DFT results

Within rSCAN, B6Si in R-3m (remark: doubtful: it includes the strain energy of another functional's geometry) is found to have a formation energy per atom of 0.04 eV/atom. Measurements on B6Si (phase not stated) find a formation enthalpy of -117 kJ/mol.
CaMg2Se3 in Immm was studied in optB86b-vdW, where its formation energy per atom equals -1.56 eV/atom.
barium gallium silicide (Ba2Ga3Si) in P-6m2, hexagonal was studied in r2SCAN+SOC, where its formation energy per atom equals -0.56 eV/atom.
Within HSE06, intermetallic Sc2PdAu in Fm-3m, cubic is found to have a formation energy per atom of -0.95 eV/atom.
Within r2SCAN, Mg3Sc3Rh2 in P-62m is found to have a formation energy per atom of -0.51 eV/atom.
intermetallic SrPdZn4 in F-43m, cubic was studied in WC, where its formation energy per atom equals -0.35 eV/atom.
intermetallic ScZn2In in P4/mmm, tetragonal was studied in PBEsol, where its formation energy per atom equals -0.31 eV/atom.
Within LDA, intermetallic LaAg2Ga2 in I4/mmm, tetragonal is found to have a formation energy per atom of -0.45 eV/atom.
ordered MgZn0.25Cd0.75In in P-43m, cubic was studied in vdW-DF-cx (remark: doubtful: it includes the strain energy of another functional's geometry), where its formation energy per atom equals 0.02 eV/atom.
rubidium magnesium cesium fluoride (RbMgCsF4) in I4mm, tetragonal was studied in SevenNet-l3i5 (machine-learned potential), where its formation energy per atom equals -3.12 eV/atom.
Mo3Ir in Pm-3n was studied in HSE06 (remark: doubtful: it includes the strain energy of another functional's geometry), where its formation energy per atom equals -0.06 eV/atom.
Within MACE-MPA-0 (machine-learned potential), ordered ZrTe0.25S0.75 in Pmm2, orthorhombic is found to have a formation energy per atom of -1.32 eV/atom.
Within LDA, intermetallic Y2ZrZn in P4mm, tetragonal is found to have a formation energy per atom of -0.11 eV/atom.
Within HSE06, calcium cadmium arsenide (Ca3Cd2As4) in C2/m, monoclinic is found to have a formation energy per atom of -0.89 eV/atom.
Within r2SCAN+D3(BJ), ordered Mg0.4Zn0.6Se0.8Te0.2 in R3m, rhombohedral is found to have a formation energy per atom of -0.95 eV/atom.
Within WC, ordered In0.5Al0.25Ga0.25Te in I-42m, tetragonal (remark: doubtful: it includes the strain energy of another functional's geometry) is found to have a formation energy per atom of -0.31 eV/atom.
Within r2SCAN, potassium zinc phosphide (KZnP) in P6_3/mmc, hexagonal is found to have a formation energy per atom of -0.59 eV/atom.
Within LDA, In3Ga2N4As in R3m, rhombohedral (remark: doubtful: it includes the strain energy of another functional's geometry) is found to have a formation energy per atom of -0.24 eV/atom.
intermetallic Y2CuGa in Fm-3m, cubic was studied in HSE06, where its formation energy per atom equals -0.51 eV/atom.
CaTeO4 in P2/c was studied in PBEsol, where its formation energy per atom equals -1.84 eV/atom.
Within MACE-MPA-0 (machine-learned potential), baddeleyite-type NbNO in P21/c is found to have a formation energy per atom of -1.77 eV/atom.
Al4SeS3Cl4 in P1, triclinic was studied in rMS-RPBEl (remark: doubtful: it includes the strain energy of another functional's geometry), where its formation energy per atom equals -1.23 eV/atom.
intermetallic V3W5 in Im-3m, cubic was studied in PET-MAD-S 1.6 (machine-learned potential), where its formation energy per atom equals -0.12 eV/atom.
Within HSE06, intermetallic CoZn3 in I4/mmm, tetragonal (remark: doubtful: a missing or small moment may come from starting with too little spin, or none) is found to have a formation energy per atom of 0.18 eV/atom.
cadmium tin selenide (Cd4SnSe5) in I4/mmm, tetragonal was studied in PBEsol, where its formation energy per atom equals -0.47 eV/atom.
MgY2ScO in P4/mmm was studied in SCAN+rVV10, where its formation energy per atom equals -1.36 eV/atom.
MgSnP2O8 in C2/m, monoclinic was studied in r2SCAN, where its formation energy per atom equals -2.43 eV/atom.
Pb4SnTe5 in Immm was studied in LDA, where its formation energy per atom equals -0.34 eV/atom.
Within PBEsol, intermetallic NbMoNiAl in F-43m, cubic is found to have a formation energy per atom of -0.11 eV/atom.
Within LDA, HfZrO in P3m1 is found to have a formation energy per atom of -2.03 eV/atom.
Within MS-PBEl, HfSe in P63/mmc is found to have a formation energy per atom of -1.07 eV/atom.
Within TM, ordered Hg0.2Zn0.8Te in I-4m2, tetragonal is found to have a formation energy per atom of -0.28 eV/atom.